DFT results

| Crystal | Symmetry | Method | Result |
|---|---|---|---|
| CdAgYF₆ | P4₂nm, no. 102 | r2SCAN | formation energy from the elements -3.0 eV/atom |
| HfTa2NbC4 | P2/m | r2SCAN | shortest Ta–C bond length 2.23 angstrom; shortest Nb–C bond length 2.27 angstrom; shortest Hf–C bond length 2.28 angstrom |
| Rh₂Ce₃Ge₂ | Pbcm, no. 57 | r2SCAN | mean Ce Bader volume 21.6 Å³; mean Rh Bader volume 21.2 Å³; mean Ge Bader volume 23.1 Å³ |
| Pd₂IrSc₈ | C2/m, no. 12 | r2SCAN | mean Sc Bader volume 13.6 Å³; mean Ir Bader volume 43.2 Å³; mean Pd Bader volume 37.9 Å³ |
| C₂H₆O₆P₂Pu | P2₁/c, no. 14 | r2SCAN+rVV10 | C11 31.1 GPa; C12 9.0 GPa; C13 15.7 GPa; C22 37.8 GPa; C23 13.4 GPa; C33 37.8 GPa |
| HfDy₃Cs₃S₈ | R-3m, no. 166 | r2SCAN+rVV10 | m*_DOS (electrons) 0.55 m0; conduction band effective density of states Nc at 300 K 1e+19 per cm³; energy separation to the next conduction band 0.33 eV; hole effective mass 0.88 m0; hole DOS mass mdh 2.1 m0; NV (300 K) 7.5e+19 per cm³ |
| VAg₂SrS₄ | I222, no. 23 | r2SCAN | 4d-projected local density of states at the Fermi level per eV per silver atom 0.068; 4d-projected local density of states at the Fermi level per eV per strontium atom 0.061; 3d-projected local density of states at the Fermi level per eV per vanadium atom 1.39; 3p-projected local density of states at the Fermi level per eV per sulfur atom 0.20 |
| V₄SnS₈ | F-43m, no. 216 | r2SCAN | formation energy from the elements -1.1 eV/atom |
| Ca3Ni2Si4 | C2/m | r2SCAN | B0 79 GPa |
| V₂Ra₃S₈ | R-3m, no. 166 | r2SCAN+rVV10 | splitting of the top two valence bands 0.00 eV |
| AgSF | P-1, no. 2 | r2SCAN | ε″ (interband, 0.5 eV) 40; ε″ (interband, 0.75 eV) 18; ε″ (interband, 1 eV) 11; ε″ (interband, 1.25 eV) 4.6; ε″ (interband, 1.5 eV) 3.9; ε″ (interband, 2 eV) 6.5 |
| Ga₂MgTe₄ | I-4, no. 82 | GW (G0W0@r2SCAN) | calculated bandgap 2.6 eV |